Calculated properties

## H adatom on Si-terminated tetragonal WSi2(112) at an initial O coverage of 7.2 nm⁻², simulation cell of 1.24 nm² in the surface plane
rev-vdW-DF2 results
remark: the surface itself rearranges; the layer rearranges into a lower form than its reference; the search may have missed a lower arrangement of the layer; may include a further rebuilding of the surface
smallest bond length between H of the adsorbate and Si of the surface: 1.50 Å

## H on TaSi2(10-12), Si-terminated and precovered with 15.7 Si adatoms/nm², simulation cell of 1.53 nm² in the surface plane
rev-vdW-DF2 results
remark: the layer has a lower arrangement that the search missed; the layer is metastable
smallest bond length between H of the adsorbate and Si of the surface: 1.50 Å